DFT results

Crystal	Space group	System	Functional	Remark	Result
sapphire (Al2O3)	-	Co in an interstitial position (Co_i), spin state with total moment 2 μB for defect charge +1 and 1 μB for defect charge 0	HSE06	one charge is never the lowest (negative U)	(+/0) level relative to the valence band maximum 7.52 eV; (+/0) level's depth below the conduction band minimum 0.59 eV
B4C	Cm, no. 8	O substitutional on C (O_C), lattice site of multiplicity 2 and Wyckoff letter a, bonded to 4 B, bond lengths averaging 1.56 Å	HSE06	the host's gap may be too narrow	(2+/0) level relative to the valence band maximum 0.40 eV; (2+/0) level's depth below the conduction band minimum 3.39 eV
interstitial N inside the layer in free-standing monolayer ZrNCl (β)	-	-	HSE06	one charge is never the lowest in HSE06 (negative U); such values missed their lab check	(+/0) level relative to the valence band maximum 1.51 eV; (+/0) level's depth below the conduction band minimum 1.38 eV; (+1/0) transition level referenced to vacuum -5.92 eV; (0/−) level relative to the valence band maximum 1.50 eV; (0/−) level's depth below the conduction band minimum 1.39 eV; (0/-1) transition level referenced to vacuum -5.93 eV
N on S's site beside N on S's site in the same plane in free-standing monolayer 2H-MoS2	-	-	HSE06	such values missed their lab check	(+/0) level relative to the valence band maximum -0.06 eV; (+/0) level's depth below the conduction band minimum 2.29 eV; (+1/0) transition level referenced to vacuum -6.44 eV; (0/−) level relative to the valence band maximum 1.17 eV; (0/−) level's depth below the conduction band minimum 1.05 eV; (0/-1) transition level referenced to vacuum -5.20 eV
cross-layer V_Se–V_Se divacancy in free-standing monolayer 1T-ZrSe2	-	-	HSE06	a shallow level, mostly set by the cell's size; depends on the cell's size; an unsure charge correction; such values missed their lab check	(2+/+) level relative to the valence band maximum 0.76 eV; (2+/+) level's depth below the conduction band minimum 0.44 eV; (+2/+1) transition level referenced to vacuum -5.42 eV
cubic O3Y2	-	B substitutional on O (B_O)	r2SCAN with HSE06 band edges	a charge may not be stable; the carriers may be the host's own; the host's gap may be too narrow	(2−/3−) level relative to the valence band maximum 5.38 eV; (2−/3−) level's depth below the conduction band minimum 0.28 eV
zinc-blende InP	F-43m	N on P's site next to a vacancy of In, in its lowest form at each charge	DD-r2SCAN	-	(2−/3−) level relative to the valence band maximum 0.92 eV; pressure derivative of the (-2/-3) level position above the valence-band maximum -22 meV/GPa; pressure coefficient of the energy separation from the (-2/-3) level up to the CBM 110 meV/GPa
F adatom on free-standing monolayer h-BN	-	-	dielectric-dependent range-separated hybrid r2SCAN	such values missed their lab check	(0/−) level relative to the valence band maximum 2.55 eV; (0/-1) transition level referenced to vacuum -5.29 eV
alpha-GeTe	R3m, no. 160	Cr substitutional on Ge (Cr_Ge)	HSE06	spin-orbit coupling matters here, and is left out; less sure for a partly filled d or f shell; this method missed its lab check	(0/−) level relative to the valence band maximum 0.50 eV; (0/−) level's depth below the conduction band minimum 0.23 eV
B3 AlP	-	Co in an interstitial position (Co_i)	DD-RSH-CAM	a lower state may be missing; less sure for a partly filled d or f shell; this method missed its lab check	(2+/+) level relative to the valence band maximum 0.93 eV; (2+/+) level's depth below the conduction band minimum 1.56 eV
alpha-As2Te3	-	Mg substitutional on As (Mg_As), 4i site, CN = 6 (Te), mean d = 2.88 Å	r2SCAN+rVV10 with HSE06 band edges + a hydrogenic model with r2SCAN's band mass	spin-orbit coupling matters here, and is left out; this method missed its lab check	(0/−) level relative to the valence band maximum 0.00 eV; (0/−) level's depth below the conduction band minimum 0.76 eV
monoclinic HfO2	P2_1/c, no. 14	Ag in an interstitial position (Ag_i), lowest-energy configuration for each charge state	r²SCAN	not checked against measurements	(2+/+) level relative to the valence band maximum 0.92 eV; pressure derivative of the (+2/+1) level position above the valence-band maximum -1 meV/GPa; pressure coefficient of the energy separation from the (+2/+1) level up to the CBM 7 meV/GPa
an extra Mo atom in amorphous SiO2 with one OH group to six Si	-	mean over cells' lowest sites	DD-PBE0 on r2SCAN geometries	not checked against measurements; the glass is a bond-switching model; this method may prefer other sites	(3+/2+) level relative to the valence band maximum 3.28 eV; (2+/+) level relative to the valence band maximum 4.43 eV; (+/0) level relative to the valence band maximum 6.24 eV
4H-SiC	P63mc	K on C's site, on the 2b site with 4 Si neighbours at a mean 1.88 Å	r2SCAN with HSE06 band edges	a charge may not be stable; the host's gap may be too narrow	(+/0) level relative to the valence band maximum 2.38 eV; (+/0) level's depth below the conduction band minimum 0.76 eV; (0/−) level relative to the valence band maximum 2.50 eV; (0/−) level's depth below the conduction band minimum 0.63 eV; (−/2−) level relative to the valence band maximum 2.89 eV; (−/2−) level's depth below the conduction band minimum 0.25 eV
cubic AsB	-	missing B atom (V_B), lowest-energy configuration for each charge state	DD-r2SCAN	the spin is unsure; not checked against measurements	(0/−) level relative to the valence band maximum 0.72 eV; pressure derivative of the (0/-1) level position above the valence-band maximum -8 meV/GPa; pressure coefficient of the energy separation from the (0/-1) level up to the CBM 1 meV/GPa
zircon-type HfO4Si	-	Ti substitutional on Hf (Ti_Hf)	r2SCAN with HSE06 band edges	less sure for a partly filled d or f shell; the host's gap may be too narrow; this method missed its lab check	(0/−) level relative to the valence band maximum 4.17 eV; (0/−) level's depth below the conduction band minimum 3.07 eV; (−/2−) level relative to the valence band maximum 6.32 eV; (−/2−) level's depth below the conduction band minimum 0.93 eV
2H-S2W	P6_3/mmc, no. 194	Al in an interstitial position (Al_i)	HSE06 + a hydrogenic model with r2SCAN's band mass	a lower state may be missing; this method missed its lab check	(+/0) level relative to the valence band maximum 1.51 eV; (+/0) level's depth below the conduction band minimum 0.08 eV
β-N4Si3	-	Sb substitutional on N (Sb_N), N site, CN = 3 (Si), d_avg = 1.74 Å, M = 1 μB (q = -1), 0 μB (q = -2), metastable at q = -2	HSE06	it has rearranged away from the named sites; one charge is never the lowest (negative U)	(−/2−) level relative to the valence band maximum 4.55 eV; (−/2−) level's depth below the conduction band minimum 1.22 eV
interstitial Cu impurity in hydrogenated silicon nitride dielectric (amorphous SiN:H, [H] = 20 at.%)	-	averaged over the lowest-energy site in each cell	DD-PBE0 on r2SCAN geometries	not checked against measurements; the glass is a bond-switching model; the guest binds to a flaw of the glass in some cells	(2+/+) level relative to the valence band maximum 0.92 eV; (+/−) level relative to the valence band maximum 3.47 eV
Al adsorbed on free-standing single-layer 2H-MoSe2	-	-	dielectric-dependent range-separated hybrid r2SCAN	the defect holds the carrier little better than the perfect sheet does; a charge is only barely stable; such values missed their lab check	(0/−) level relative to the valence band maximum 2.36 eV; (0/−) level's depth below the conduction band minimum 0.08 eV; (0/-1) transition level referenced to vacuum -3.63 eV
zinc-blende SiGe	F-43m	Ni on Si's site, an ordered alloy, net spin 1 μB at charge -1 and 2 μB at charge -2	HISS	the spin is unsure; this method missed its lab check	(−/2−) level relative to the valence band maximum 0.73 eV; (−/2−) level's depth below the conduction band minimum 0.62 eV
monoclinic O2Zr	-	Se substitutional on O (Se_O), 4e Wyckoff site with mixed coordination by zirconium (3) and oxygen (1), ⟨d⟩ = 2.21 Å over all neighbours	r2SCAN with HSE06 band edges	the host's gap may be too narrow; the carriers probably lie mostly on the host's atoms	(2+/0) level relative to the valence band maximum 2.26 eV; (2+/0) level's depth below the conduction band minimum 2.94 eV
Cr on W's site beside an adatom of H in free-standing monolayer 2H-WSe2	-	-	dielectric-dependent range-separated hybrid r2SCAN	the same atoms are lower as another defect; such values missed their lab check	(+/0) level relative to the valence band maximum 0.21 eV; (+/0) level's depth below the conduction band minimum 2.37 eV; (+1/0) transition level referenced to vacuum -5.56 eV; (0/−) level relative to the valence band maximum 1.77 eV; (0/−) level's depth below the conduction band minimum 0.81 eV; (0/-1) transition level referenced to vacuum -4.00 eV
MgO	-	Cu in an interstitial position (Cu_i)	r2SCAN with HSE06 band edges	a lower state may be missing; less sure for a partly filled d or f shell; the host's gap may be too narrow	(2+/+) level relative to the valence band maximum 1.18 eV; (2+/+) level's depth below the conduction band minimum 5.36 eV